Computed values

* cubic magnesium monoxide (space group Fm-3m, #225), substitutional vanadium impurity at the Mg site, neutral defect with 3 unpaired electrons: r2SCAN shortest V–O distance around V (×6) 2.14 Å, radial force constant kr between V and each of its 6 nearest O neighbours 4.9 eV/Å²